First-principles data

When trigonal MgCd₃SeTe₃ (space group P3m1) (+1.5% uniaxial strain along [11-20]) is calculated with PET-MAD-S 1.6 (machine-learned potential), the minimum optical phonon frequency ω_min at the Γ point (imaginary modes negative) is 22.27 cm⁻¹.